Q: What does RPBE at r2SCAN's lattice give for Be on Ga's site in zinc-blende GaSb (F-43m) (charge -1, Td symmetry)?
A: The mean distance from Be to 4 Sb neighbours (for the defect's Be, 64-site cell, one k-point) is 2.457 Å.